When orthorhombic In2Mg3Ge3 (Immm, #71) is calculated with r²SCAN, the V/N is 21.1 A^3/atom. We ran PET-OMat-S (machine-learned potential) on tetragonal AlCu2Hf2SiAs2 (P-4m2, #115) and found that its V/N is 16.3 A^3/atom. We ran PBEsol on hexagonal HfBe2 (P6/mmm, #191) and found that its V/N is 12.8 A^3/atom. We ran PBEsol on Ge7C (P-43m) (-1.6% biaxial strain in the (111) plane) and found that its V/N is 19.3 A^3/atom. We ran SevenNet-l3i5 (machine-learned potential) on tetragonal CdBa2H6 (I4/mmm, #139) and found that its V/N is 15.2 A^3/atom. We ran r²SCAN on Ba2Pt3CuSn4 (P-4m2) (at 0.5 GPa) and found that its V/N is 24.0 A^3/atom. We ran rev-vdW-DF2 on trigonal Zr3SSe3Te2 (P3m1, #156) (-2.4% biaxial strain parallel to (0001)) and found that its V/N is 25.6 A^3/atom. When tetragonal Al8Hg (I4/mmm, #139) is calculated with PBEsol, the V/N is 16.9 A^3/atom.